Computed values

formula, system, functional, remark, energy of the 0/-1 charge transition level above the valence-band maximum of silicon [eV]
SiO2 on Si(001) under 1.5% biaxial compression, "Si dangling bond (backed by three Si, a centre of the Pb family) near the interface, 0.9 Å into the Si from interface 1", TASK, one site in one model; the same calculation in HSE06 failed its lab check, 0.45